Computed values

1. [In(H$_{2}$O)$_{6}$]^3+ + CO$_{3}$^2- = [In(HCO$_{3}$)(OH)(H$_{2}$O)$_{4}$]^+ + H$_{2}$O (aqueous), ligand, in any protonation state: carbonate: PBE0-D3(BJ)/SMD//B3LYP-D4 with 12 explicit outer waters (remark: the same calculation in ωB97M-V/SMD missed its lab check; the method's mean absolute error on like measurements is 2.2 log units) log10 of the binding constant at 25 °C 12.9
2. displacement of 2 H$_{2}$O from [Mg(H$_{2}$O)$_{6}$]²⁺(aq) by C$_{2}$O$_{4}$²⁻(aq) to form [Mg(C$_{2}$O$_{4}$)(H$_{2}$O)$_{4}$](aq), ligand, in any protonation state: oxalate: r2SCAN-D4/SMD//B3LYP-D4 with no outer waters (remark: the same calculation in ωB97M-V/SMD missed its lab check; the method's mean absolute error on like measurements is 8.8 log units) log10 of the binding constant at 25 °C 11.8
3. aqueous complexation reaction [FeF(H$_{2}$O)$_{5}$]⁺ + F⁻ = [FeF$_{2}$(H$_{2}$O)$_{4}$]⁰ + H$_{2}$O: ωB97M-V/SMD//B3LYP-D4 with no outer waters (remark: this method missed its lab check; the method's mean absolute error on like measurements is 8.1 log units) log10 of the binding constant at 25 °C 12.9, standard Gibbs energy of reaction at 25 °C -73.4 kJ/mol
4. displacement of 3 H$_{2}$O from [Cu(H$_{2}$O)$_{6}$]²⁺(aq) by SO$_{3}$²⁻(aq) to form [Cu(SO$_{3}$)(H$_{2}$O)$_{3}$](aq), ligand, in any protonation state: sulfite: ωB97M-V/SMD//B3LYP-D4 with no outer waters (remark: this method missed its lab check; the method's mean absolute error on like measurements is 8.1 log units) log10 of the binding constant at 25 °C 20.8, standard Gibbs energy of reaction at 25 °C -118.6 kJ/mol